Q: What does r2SCAN+U give for Li2NiCoO4 (P2/m, no. 10)?
A: The magnitude of the spin polarization at the Fermi level is 100 %.